## manganese nickel silicide Mn$_5$NiSi$_6$ (P2$_1$, #4)
r²SCAN results
maximum local magnetic moment: 2.18 μ_B
saturation magnetization: 0.77 T
Fermi-level spin polarization magnitude: 52 %
energy gain of the FM state over the most stable alternative spin configuration: 16 meV per magnetic atom